Simulation summary

LuCuGa in P63/mmc by PET-OMAD-S (machine-learned potential) => lowest Γ-point phonon frequency excluding acoustic modes (imaginary reported as negative) -51.49 cm-1
Sc2CdO4 in R3m by r2SCAN+D3(BJ)-ATM => lowest Γ-point phonon frequency excluding acoustic modes (imaginary reported as negative) 63.45 cm-1, average ε_∞ 4.321, orientationally averaged refractive index in the long-wavelength limit 2.079, birefringence (n_e − n_o) 0.011
ZnAl2SnO6 in P-3m1, +0.8% isotropic strain within the (0001) plane by PBE0 => computed E_g 1.20 eV
LiN3 in R-3m by hybrid DFT (HSE06) => mean atomic volume 11.2 Å^3/atom